formula; symmetry; theory; result
PaHSBr; R3m, No. 160; DFT-HSE06; sizes of the largest moments within atomic spheres (Pa) 0.76 μB
Ba2ZnSn3; Fmmm; DFT-r2SCAN; volume 34 Å³/atom
La₅IrS₄; I4/m, No. 87; r2SCAN+rVV10; mean interband ε2 from 800 to 2500 nm 18
P₄ON₆; Pnnm, No. 58; GW (G0W0 from r2SCAN); theoretical band gap 7.1 eV
Sr₂Pd₆As₃; P6̄2m, No. 189; DFT-r2SCAN; "absorption of a small sphere in water (400 to 700 nm) 18 μm²/μm³; absorption of a small sphere in water (700 to 1350 nm) 5.4 μm²/μm³"
Cm₂GeCl₂; P3̄m1, No. 164; r2SCAN+rVV10; "quadrupole coupling size (Cl) 3.82 MHz; highest NQR line (Cl) 1.91 MHz"
V3CrC; C2/m; DFT-r2SCAN; "nearest neighbours (V–C) 1.96 Å; nearest neighbours (V–Cr) 2.43 Å"
Y₃Rh₂Pd; P4/mmm, No. 123; DFT-r2SCAN; bulk modulus 109 GPa
AcNiReO6; P312; r2SCAN+U shifted to the HSE06 gap; "theoretical onset above band gap 0.06 eV; onset of direct absorption at 10 per μm 3.05 eV; direct absorption at 589 nm 0.00 per μm; efficiency of an ideal solar cell 0.5 μm thick by direct absorption 13.2 %"
HfNbV; Imma, No. 74; DFT-r2SCAN; "plasma frequency 2.96 eV; rms Fermi velocity 2.25 ×10⁵ m/s; resistivity times mean free path 13.7 ×10⁻¹⁶ Ω m²; lowest plasma frequency 2.16 eV; highest plasma frequency 3.84 eV; resistivity times mean free path along best axis 9.03 ×10⁻¹⁶ Ω m²"
CsKTlBi; F4̄3m, No. 216; r2SCAN+rVV10; "electron density of states mass 0.97 m_e; effective density of conduction states at 300 K 2.4e+19 per cm³; distance to the next conduction band 1.07 eV; hole mass 0.36 m_e; hole density of states mass 1.1 m_e; effective density of valence states at 300 K 3e+19 per cm³"
Li(O2)4; R-3m; DFT-r2SCAN; bulk modulus 20 GPa
Cu₂MnSn₃S₈; R3̄m, No. 166; DFT-r2SCAN; density 4.65 g/cm³
SrCu₂; P6/mmm, No. 191; DFT-r2SCAN; "states at the Fermi level per eV per atom of its element (Sr 4d) 0.43; states at the Fermi level per eV per atom of its element (Cu 3d) 0.058"
Hg₂TcCl₈; C2/m, No. 12; DFT-HSE06; theoretical band gap 2.6 eV
ZrAgSi; P6̄m2, No. 187; DFT-r2SCAN; "interband ε2 (0.5 eV) 22; interband ε2 (0.75 eV) 25; interband ε2 (1 eV) 32; interband ε2 (1.25 eV) 42; interband ε2 (1.5 eV) 31; interband ε2 (2 eV) 19"